Q: What does DFT-PBEsol give for CaPdO₃ (P6₃/mmc) (at 4 GPa)?
A: The calculated band gap E_g is 1.15 eV.

Task: estimate the r2SCAN+SOC result for Ca₂TeF₂ (P3̄m1) (-1.5% biaxial strain in the (11-20) plane) (remark: doubtful).
Answer: directionally averaged hole effective mass (harmonic mean) 0.592 m0

Q: What does DFT-HSE06 give for BaAl₂Ga₂O₇ (P6₃/m) (at 4.5 GPa)?
A: The electron effective mass m* is 0.38 m0.

Q: What does r2SCAN+rVV10 give for ordered MoS₀.₅Se₁.₅ (P1̄)?
A: The calculated band gap E_g is 0.00 eV.